First-principles data

decomposition of surface-bound MoO2I2 to surface-bound MoOI2 and O on Mo(321) with 5.4 coadsorbed I atoms per nm², slab area 1.11 × 10⁻¹⁴ cm² per cell by harmonic transition-state theory on RPBE//rev-vdW-DF2 (remark: the layer rearranges into a higher form than its reference, and a lower one may exist; the barrier may be far too high, as the path may not begin at the reactant's lowest pose; may be too fast, as any rise to the separated fragments isn't counted) => log10 of the forward rate coefficient in s⁻¹ at 200 °C 6.3, log10 of the forward rate coefficient in s⁻¹ at 300 °C 7.4, log10 of the forward rate coefficient in s⁻¹ at 400 °C 8.3
the reaction Rh(acac)(cod)* + O* → Rh(acac)* + cyclo[CH(O)CH2CH2CHCHCH2CH2CH]* on Rh(211) precovered with 7.9 O per nm², 1.78 nm² cell, acac: acetylacetonate, cod: 1,5-cyclooctadiene by harmonic transition-state theory on rev-vdW-DF2 (remark: this method missed its lab check on clean surfaces' barriers; the surface itself rearranges; the layer rearranges into a higher form than its reference, and a lower one may exist; the barrier may be too high, as the path starts above the reactants' lowest state; the barrier may be too low, as DFT didn't follow the whole path; a lower path may have been missed; DFT didn't follow the whole path; may be too fast, as any rise to the separated fragments isn't counted) => log10 k_fwd (s⁻¹ per site, unit coverages) at 200 °C -21.0, log10 k_fwd (s⁻¹ per site, unit coverages) at 300 °C -15.0, log10 k_fwd (s⁻¹ per site, unit coverages) at 400 °C -10.8
H2O(ads) → OH(ads) + H(ads) on Ir(111) at a PF3 precoverage of 2.9 nm⁻², slab area 1.03 × 10⁻¹⁴ cm² per cell by harmonic transition-state theory on optB88-vdW//rev-vdW-DF2 (remark: the same calculation in rev-vdW-DF2 missed its lab check on clean surfaces' barriers) => log10 of the forward rate coefficient in s⁻¹ at 200 °C 4.9, log10 of the forward rate coefficient in s⁻¹ at 300 °C 6.2, log10 of the forward rate coefficient in s⁻¹ at 400 °C 7.0, log10 kb (s⁻¹ per site, unit coverages) at 300 °C 8.6
reaction Ru(C6H6)(chd)* → Ru(chd)* + C6H6* on Ru(10-15) precovered with 5.9 CO per nm², 1.69 nm² cell, chd: 1,3-cyclohexadiene by harmonic transition-state theory on optB88-vdW//rev-vdW-DF2 (remark: the same calculation in rev-vdW-DF2 missed its lab check on clean surfaces' barriers; an adsorbate's ring lies on the surface, and has nearly left its metal; the barrier may be too high, as the path starts above the reactants' lowest state; may be too fast, as any rise to the separated fragments isn't counted) => log10 of the forward rate coefficient in s⁻¹ at 200 °C 7.3, log10 of the forward rate coefficient in s⁻¹ at 300 °C 8.3, log10 of the forward rate coefficient in s⁻¹ at 400 °C 9.0